{"compound": "Ta3V3N10", "space_group": "Amm2", "method": "GGA-PBEsol", "hole effective mass m_h* harmonically averaged over directions [mₑ]": 0.372}
{"compound": "tantalum molybdenum oxide Ta2MoO8", "space_group": "Cmm2, orthorhombic", "method": "r²SCAN", "hole effective mass m_h* harmonically averaged over directions [mₑ]": 2.371, "median of the energy distribution of optical transitions [eV]": 5.676}
{"compound": "Al3As2CuS2", "space_group": "P-4m2, tetragonal", "method": "SCAN+rVV10", "hole effective mass m_h* harmonically averaged over directions [mₑ]": 0.555}
{"compound": "Cs2NiBrCl5", "space_group": "I4mm", "method": "sX-LDA", "remark": "doubtful: the cell may not be fully relaxed", "hole effective mass m_h* harmonically averaged over directions [mₑ]": 1.917}
{"compound": "CrO8SiY2", "space_group": "I-4, tetragonal", "method": "GGA-PBEsol", "remark": "doubtful", "hole effective mass m_h* harmonically averaged over directions [mₑ]": 3.772}
{"compound": "ordered Mg0.5Zn0.5SnP2O8", "space_group": "C2/m, monoclinic", "system": "under biaxial strain of +3% in the (001) plane", "method": "r²SCAN+rVV10", "hole effective mass m_h* harmonically averaged over directions [mₑ]": 2.336}
{"compound": "C10H20MgO12", "space_group": "P-1", "system": "at 1.5 GPa", "method": "optB88-vdW", "hole effective mass m_h* harmonically averaged over directions [mₑ]": 3.959}
{"compound": "AuClS2", "space_group": "C222_1, orthorhombic", "method": "rev-vdW-DF2", "remark": "doubtful", "hole effective mass m_h* harmonically averaged over directions [mₑ]": 0.769}
{"compound": "Pb6SSe4Te", "space_group": "P3m1, trigonal", "method": "r²SCAN", "remark": "doubtful", "hole effective mass m_h* harmonically averaged over directions [mₑ]": 0.148}
{"compound": "vanadium molybdenum oxide V2MoO8", "space_group": "Cmm2, orthorhombic", "system": "+1.5% strain along the [100] axis, no transverse cell relaxation", "method": "PBEsol+U", "hole effective mass m_h* harmonically averaged over directions [mₑ]": 1.980, "energy difference ΔE with respect to the unstrained lattice [meV/atom]": 2.811, "longitudinal stress in uniaxial tension (+) or compression (−) [GPa]": 4.671}
{"compound": "calcium lead titanium oxide CaPb2Ti3O9", "space_group": "Cmmm, orthorhombic", "system": "external pressure of 4.5 GPa", "method": "r²SCAN", "hole effective mass m_h* harmonically averaged over directions [mₑ]": 0.631}
{"compound": "C2H6N4Se2", "space_group": "P21/c", "method": "r²SCAN+rVV10", "hole effective mass m_h* harmonically averaged over directions [mₑ]": 1.379}
{"compound": "lithium indium nickel fluoride Li2InNiF8", "space_group": "Cmmm, orthorhombic", "method": "rev-vdW-DF2", "remark": "doubtful", "hole effective mass m_h* harmonically averaged over directions [mₑ]": 4.920}
{"compound": "lead zinc sulfide PbZn6S7", "space_group": "R3m, rhombohedral", "system": "constrained to the CdZn6S7 lattice", "method": "BEEF-vdW", "hole effective mass m_h* harmonically averaged over directions [mₑ]": 0.858}
{"compound": "Mg2GeO4", "space_group": "P-3m1", "method": "BLYP", "hole effective mass m_h* harmonically averaged over directions [mₑ]": 4.629}
{"compound": "AlCuSTe", "space_group": "I2_12_12_1, orthorhombic", "method": "r²SCAN", "hole effective mass m_h* harmonically averaged over directions [mₑ]": 0.393}
{"compound": "AlAuSTe", "space_group": "I2_12_12_1, orthorhombic", "method": "GGA-PBEsol", "remark": "doubtful: the gap is so narrow that the bands may be inverted", "hole effective mass m_h* harmonically averaged over directions [mₑ]": 0.149}
{"compound": "C6H5ClN2", "space_group": "P-1, triclinic", "method": "EV93", "remark": "doubtful", "hole effective mass m_h* harmonically averaged over directions [mₑ]": 5.262}
{"compound": "Ac2BiK2Li4Sb3", "space_group": "Cm, monoclinic", "method": "GGA-PBEsol", "hole effective mass m_h* harmonically averaged over directions [mₑ]": 0.249}
{"compound": "In2B3N5", "space_group": "I-4m2", "system": "at 8 GPa", "method": "HSE", "remark": "doubtful", "hole effective mass m_h* harmonically averaged over directions [mₑ]": 0.627}
{"compound": "Cs2IN3", "space_group": "P4/mbm, tetragonal", "method": "HSE", "remark": "doubtful", "hole effective mass m_h* harmonically averaged over directions [mₑ]": 1.302}
{"compound": "As2S2Se", "space_group": "R-3m", "system": "on the lattice of Sc2S2Se", "method": "HLE17", "hole effective mass m_h* harmonically averaged over directions [mₑ]": 0.752}
{"compound": "Ga3Ge2O14Sr3Ta", "space_group": "P321, trigonal", "system": "+3% (0001) biaxial strain, out-of-plane dimension fixed", "method": "TM", "remark": "doubtful", "hole effective mass m_h* harmonically averaged over directions [mₑ]": 3.260}
{"compound": "yttrium chromium aluminum oxide YCr2AlO6", "space_group": "R3, rhombohedral", "method": "r²SCAN+rVV10", "remark": "doubtful", "hole effective mass m_h* harmonically averaged over directions [mₑ]": 5.442}